Computed values

Hf2Zr2N3 [R3m], Bi substituting for Hf (6-fold site), 1 in 8 by vdW-DF-cx (remark: doubtful: the average over energy may be far from the value at the Fermi level itself, and can even change the other way) → density of states within about 0.4 eV of the Fermi level 0.430 states/eV per atom